Calculated properties

At the DFT (r2SCAN) level, Hf4NiGa [P4/mcc] shows a formation energy from the elements of -0.38 eV per atom. At the DFT (r2SCAN) level, LaNi2RuB [P4/mmm] shows an Im ε_inter at ħω = 3 eV of 17 and an Im ε_inter at ħω = 5 eV of 10. At the DFT (r2SCAN) level, KTlMg2F6 [P4/mmm] shows an in-plane (ab) electron effective mass of 0.46 m₀. At the r²SCAN+rVV10 level, C14H12Cl2CuN4S2 [P21] shows a formation energy from the elements of -0.11 eV per atom. At the r²SCAN+U level, Bi2Fe2Al2O9 [Pbam] shows an effective mass of electrons of 9.20 m₀. According to hybrid DFT (HSE06), PdGeTe [Pca21] has a calculated band gap in the presence of spin-orbit coupling of 0.00 eV. At the r²SCAN+rVV10 level, Ag(O2)F [Cmcm] shows a formation energy from the elements of -0.55 eV per atom. According to DFT (r2SCAN), Ra2PrBiO6 [R-3] has an effective mass of electrons of 0.44 m₀. According to DFT (r2SCAN), K2Tl3OsO6 [C2/m] has an Os local moment of 0.46 μ_B. According to DFT (r2SCAN), AgInTeS4 [Imma] has an effective mass of electrons of 0.29 m₀. According to DFT (r2SCAN), In2Ti6Si2O(PO4)12 [R-3] has a formation energy from the elements of -2.68 eV per atom. According to r²SCAN+U, Na5Co3F12 [P-62m] has a calculated energy band gap of 0.00 eV. According to DFT (r2SCAN), ScHfRhZn [P4mm] (remark: metallic, and in good metals electrons carry most of the heat) has an electronic thermal conductivity at room temperature from the Wiedemann–Franz law (PBEsol) of 15 W/m·K, a bulk-to-shear modulus ratio of 2.83, a longitudinal speed of sound of 4.31 km/s, a shear wave velocity of 2.11 km/s, a v_m of 2.37 km/s, a Debye temperature of 272 K and an amorphous limit of the lattice thermal conductivity of 0.70 W/m·K. At the DFT (r2SCAN) level, Ca2Au3Al4Si2 [Cmmm] shows a shortest Si–Si distance of 2.40 Å, an Au–Si nearest-neighbor distance of 2.44 Å, an Au–Al nearest-neighbor distance of 2.58 Å and a Ca–Si nearest-neighbor distance of 3.18 Å. At the DFT (r2SCAN) level, Y4Pd12Zn [Im-3m] shows an Im ε_inter at ħω = 0.5 eV of 27, an Im ε_inter at ħω = 0.75 eV of 5.9, an Im ε_inter at ħω = 1 eV of 4.0, an Im ε_inter at ħω = 1.25 eV of 17, an Im ε_inter at ħω = 1.5 eV of 32 and an Im ε_inter at ħω = 2 eV of 27. At the DFT (r2SCAN) level, Au4In [Imma] shows a formation energy from the elements of -0.10 eV per atom. According to r²SCAN+U, BiVO3 [P21/c] has a V–O nearest-neighbor distance of 1.99 Å and a Bi–O nearest-neighbor distance of 2.27 Å. According to DFT (r2SCAN), LaMgIrIn3 [Pmma] has a Re ε_r at 633 nm wavelength of 2.0 and an absorptive part ε_2 of the complex permittivity for 633 nm light of 28. At the DFT (r2SCAN) level, Sr2Ni2Ir [Immm] shows a volume dependence of the magnetic moment, ∂ln m/∂ln V of 12.9 and a hydrostatic bulk modulus of 54.4 GPa. At the DFT (r2SCAN) level, YPd3In2 [Pnma] shows a number of electrons in occupied 5p states per In atom of 2.2 and an occupied In 5p band center relative to the Fermi level of -3.17 eV. At the DFT (r2SCAN) level, Ho4O4(BO3)Cl [P21/c] shows a mean net atomic charge of Ho from Bader analysis of 2.20 e, a mean net atomic charge of B from Bader analysis of 2.41 e, a mean net atomic charge of O from Bader analysis of -1.49 e and a mean net atomic charge of Cl from Bader analysis of -0.80 e. At the DFT (r2SCAN) level, TaW2MoB4 [Pmm2] shows a magnitude of e²qQ/h at the Mo site of 1.36 MHz and a highest Mo NQR frequency of 0.392 MHz. According to r²SCAN+U+rVV10, double perovskite Cs2AgCrBr6 has an EFG V_zz (Cs) of -0.006 ×10²¹ V/m², a Cs-site field-gradient asymmetry parameter of 0.00, a magnitude of e²qQ/h at the Cs site of 0.0005 MHz, a highest Cs NQR frequency of 0.0001 MHz, an EFG V_zz (Ag) of 0.27 ×10²¹ V/m² and an Ag-site field-gradient asymmetry parameter of 0.00. At the r²SCAN+rVV10 level, Na3GdAt6 [C2] shows a V/N of 40.5 Å³/atom.